Simulation summary

Calculations on NbZrCN (R3m, no. 160) ((0001)-plane biaxial strain: +2%) with GGA-PBEsol yield a lattice parameter along the a axis of 3.249 Å, a cell parameter along the c axis of 15.43 Å, a density of 7.418 g/cc, an average distance from each atom to its closest neighbor of 2.254 Å, a d_min(Zr–first shell) of 2.293 Å and a maximum first-shell Zr–neighbour separation r_max of 2.309 Å.

With GGA-PBEsol, we obtain for BC₂As (Pmm2, no. 25) a lattice parameter along the a axis of 2.930 Å, a cell length b of 2.939 Å, a cell parameter along the c axis of 4.261 Å, a density of 4.967 g/cc, an average distance from each atom to its closest neighbor of 1.750 Å and a d_min(B–first shell) of 1.684 Å.

With GGA-PBE, we obtain for TiMoNb3Ru5 (Pm) a lattice parameter along the a axis of 6.905 Å, a cell length b of 3.042 Å, a cell parameter along the c axis of 7.421 Å, a density of 9.936 g/cc, an average distance from each atom to its closest neighbor of 2.630 Å and a lattice angle β of the conventional cell of 95.81 °.

With r2SCAN meta-GGA, we obtain for Y₂CH₂ (I-4m2, no. 119) a lattice parameter along the a axis of 4.155 Å, a cell parameter along the c axis of 12.55 Å, a density of 2.940 g/cc and an average distance from each atom to its closest neighbor of 2.207 Å.

With r²SCAN+D3(BJ), we obtain for Mo3ReS4Te4 (Pm) (at 0.5 GPa) a lattice parameter along the a axis of 5.943 Å, a cell length b of 3.282 Å, a cell parameter along the c axis of 12.98 Å, a density of 7.309 g/cc, an average distance from each atom to its closest neighbor of 2.517 Å and a d_min(S–first shell) of 2.391 Å.

Calculations on Ni2Tc2O7 (I41/amd) with PBE+U yield a lattice parameter along the a axis of 7.068 Å and a cell parameter along the c axis of 9.963 Å.

Calculations on PdTiSi₂ (Pmc2₁, no. 26) with GGA-PBEsol yield a lattice parameter along the a axis of 3.728 Å, a cell length b of 4.766 Å, a cell parameter along the c axis of 6.542 Å, a density of 6.013 g/cc, an average distance from each atom to its closest neighbor of 2.444 Å and a d_min(Pd–first shell) of 2.436 Å.

With DFT-LDA, we obtain for zinc-blende SiGe (F-43m, no. 216) (P = 4 GPa) a lattice parameter along the a axis of 5.418 Å, a density of 4.205 g/cc, an average distance from each atom to its closest neighbor of 2.346 Å, a d_min(Si–first shell) of 2.346 Å, a maximum first-shell Si–neighbour separation r_max of 2.346 Å and a volumetric change of -4.173 %.